At the DFT (r2SCAN) level, Ho2VO4(PO4) (space group I-4m2) shows an atomic volume of 12.5 Å^3/atom. At the DFT (r2SCAN) level, the (130) facet of monoclinic Ba-Cu-Ga compound Ba₃CuGa₂ (space group C2/c) shows a surface energy γ of 0.52 J/m2. At the r2SCAN+rVV10 level, tetragonal Fe-Co compound FeCo₈ (space group I4/mmm) shows a γ (most stable face and termination) of 2.74 J/m2 and a Φ (lowest-energy face, lowest-energy termination) of 5.16 eV. As measured, Li2O (Fm-3m) has a density of 2 g/cm³ (293 K) and a cohesive energy of 1168 kJ/mol (atomization energy of the solid, per formula unit). According to DFT (r2SCAN), cubic lithia (space group Fm-3m) has a mass density of 2.06 g/cm3, an energy relative to the most stable decomposition products of -734 meV per atom and a cohesive energy of 3.97 eV per atom. According to r2SCAN+U, Sr7ZnW16O48 (space group Cm) has a mass density of 7.41 g/cm3 and an energy relative to the most stable decomposition products of 90 meV per atom. At the the study of a defect (r2SCAN+rVV10, against HSE06's band edges) level, As on S's site in Ag2Ga2Te3S (space group C2) shows a defect formation energy at mid-gap under the most favorable growth conditions of 0.50 eV and a formation energy of the defect on its preferred site (Fermi level at midgap, most favourable chemical potentials) of 0.50 eV. According to DFT (r2SCAN), monoclinic manganese niobium sulfide (Mn₂NbS₆) (space group C2/m) has an atomic volume of 19.9 Å^3/atom. At the r2SCAN+U level, monoclinic calcium tungsten oxide (Ca₂WO₅) (space group P2₁/c) shows a shear modulus of 63 GPa and a Young's modulus of 161 GPa. At the DFT (PBEsol) level, orthorhombic ruthenium dinitride (space group Pnnm) shows a mass density of 8.13 g/cm3, an energy relative to the most stable decomposition products of 182 meV per atom and a total density of states (TDOS) at EF of 0.35 per eV per atom. According to DFT (r2SCAN), triclinic BGGS (space group P1) has an atomic volume of 23.7 Å^3/atom. According to r2SCAN+U, scaled to measurement, tetragonal anhydrous zinc sulfate (space group I-4) has a r²SCAN+U emission energy Eem of Mn²⁺ of 2.21 eV. At the DFT (r2SCAN) level, the (110) facet of orthorhombic Fe-Ni compound Fe₅Ni (space group Cmmm) shows a work function φ of 3.81 eV. According to DFT (r2SCAN), the (100) facet of monoclinic SnHgCu₂Te₂S₂ (space group C2) has an ionisation energy of 4.88 eV. At the r2SCANh level, triclinic AuZn₁₆Tl₁₅Li₁₆S₃₂ (space group P1) shows a ΔEf of -0.95 eV per atom. At the r2SCAN+rVV10 level, rhombohedral Sc₂PTe (space group R-3m) shows a mass density of 4.76 g/cm3, a cohesive energy of 5.22 eV per atom and a total density of states (TDOS) at EF of 0.437 per eV per atom. According to DFT (r2SCAN), the (11-20) facet of rhombohedral erbium bismuth oxide (ErBiO₃) (space group R3c) has a r2SCAN E_ads(H₂, molecular) of -0.20 eV. According to DFT (r2SCAN), Ce3Bi2S (space group P-3m1) has a ΔEf of -1.42 eV per atom. According to DFT (r2SCAN), the (111) facet of C15 W₂Hf (slab: large) has a H₂O adsorption energy (r2SCAN) of -1.15 eV, a NH₃ adsorption energy (r2SCAN) of -1.36 eV and a r²SCAN relative adsorption energy ΔΔE_ads(H₂O − NH₃) of 0.208 eV. At the r2SCAN+rVV10 level, triclinic zinc bismuth antimonide (Zn₃Bi₄Sb₂) (space group P-1) shows a bulk modulus B of 39 GPa. At the DFT (r2SCAN) level, BiMn2O6 (space group P-31m) shows a mass density of 6.89 g/cm3, an energy relative to the most stable decomposition products of -7 meV per atom, a cohesive energy of 4.60 eV per atom and a total density of states (TDOS) at EF of 0.10 per eV per atom. According to DFT (r2SCAN), the (011) facet of orthorhombic K-Au-In compound K₃Au₅In (space group Imma) has a surface energy γ of 0.49 J/m2. According to r2SCAN+rVV10, tetragonal AlIn₂AgSb₂Te₂ (space group P-4m2) has a ΔEf of -0.26 eV per atom. At the a hydrogen-like model (on r2SCAN's band mass) level, interstitial Mg (Mgᵢ) in orthorhombic scandium(III) selenide (space group Fddd) (remark: a hydrogen-like estimate) shows a position of the defect's donor level below E_CBM of 0.02 eV and a deepest defect level measured from the nearest band edge of 0.06 eV. According to r2SCAN+rVV10, the (010) facet of orthorhombic WSn₇Ag₁₆Te₈S₁₆ (space group Fmm2) has a surface energy γ of 0.39 J/m2. At the DFT (r2SCAN) level, hexagonal uranium cobalt boride (UCo₄B) (space group P6/mmm) shows a bulk modulus B of 180 GPa. According to hybrid DFT (HSE06), trigonal Sr-Mg-Bi compound SrMg₂Bi₂ (space group P-3m1) has a computed Eg^dir of 1.07 eV, a computed band gap with SOC of 0.42 eV, a mass density of 5.74 g/cm3 and an energy relative to the most stable decomposition products of -104 meV per atom. According to hybrid DFT (HSE06), rhombohedral AlGeTe₃ (space group R-3) has a computed band gap Eg of 1.70 eV. According to B3LYP, monoclinic In₈MnSi₇O₂₈ (space group Cm) has a computed band gap Eg of 3.00 eV. At the r2SCAN+rVV10 level, rhombohedral strontium tin arsenide (Sr₁₄Sn₃As₁₂) (space group R3) shows a mass density of 4.85 g/cm3, an energy relative to the most stable decomposition products of -23 meV per atom and a cohesive energy of 3.80 eV per atom. In the lab, Cr5Si3 (I4/mcm) shows a density of 5.82 g/cm³ (T1, tetragonal, calculated from X-ray lattice constants). At the DFT (r2SCAN) level, W5Si3-type Cr₅Si₃ shows a mass density of 5.86 g/cm3, an energy relative to the most stable decomposition products of 26 meV per atom, a cohesive energy of 4.12 eV per atom and a total density of states (TDOS) at EF of 0.53 per eV per atom. At the HSE06 with spin-orbit coupling where it matters, averaged at 300 K, over all directions level, Cu2In2Se3S (space group C2) shows an average effective mass of holes with the HSE06 hybrid functional of 0.79 m_e. At the r2SCAN+rVV10 level, trigonal potassium gallium oxide (K₂Ga₄O₇) (space group P-31m) shows a ΔEf of -2.13 eV per atom.